Calculated properties

When a single Mo adatom on Co(0001) with Pd in a quarter of its top layer is calculated with RPBE (remark: functionals disagree on its spin; the added element's arrangement is assumed), the nearest-neighbour distance to Co at the preferred adsorption site is 2.25 Å, the height above the topmost atom of the clean surface at the most stable adsorption site is 1.33 Å, the Bader partial charge at the energetically preferred site is 0.42 e and the abs(ms) of the adatom from Hirshfeld partitioning, lowest-energy adsorption site is 1.15 μB.